- RuCoRh (#156): SCAN density of states at the Fermi level 1.024 states/eV per atom, mean Fermi velocity 4.295 10⁵ m/s, spin polarisation near the Fermi level -11.24 %, largest spin moment on one atom 1.918 μB
- PTaO₄ (#63), on the lattice of PVO4: HSEsol theoretical band gap 0.00 eV
- BaAg₂SnS₄ (#23): DFT (PBE) longest distance from S to its first shell of neighbours 2.454 Å
- MoS2, sheet: r2SCAN meta-GGA mean in-plane Young's modulus of the sheet 131.7 N/m
- InScN2 (P-4m2), -1% biaxial strain in the (001) plane: r2SCAN meta-GGA theoretical band gap 1.62 eV
- rock-salt HgS (Fm-3m): DFT (PBEsol) elastic constant C44 24.34 GPa, Poisson's ratio (Hill average) 0.379, longitudinal speed of sound in a polycrystal 3.432 km/s, transverse speed of sound in a polycrystal 1.513 km/s, elastic Debye temperature 185.9 K [measured: HgS (cinnabar, P3121): longitudinal speed of sound = 2.4 km/s, transverse speed of sound = 1.27 km/s; HgS (phase not stated): Debye temperature = 152 K (calorimetric, extrapolated to 0 K)]
- Zn₃PAs (#187): SevenNet-l3i5 (machine-learned potential) volume 20.6 Å³ per atom
- ordered YIn₀.₅Ga₀.₅O₃ (#187), +1% biaxial strain in the (10-10) plane: SevenNet-0 (machine-learned potential) energy relative to the unstrained cell 1.672 meV/atom, mean in-plane stress, positive in tension 1.942 GPa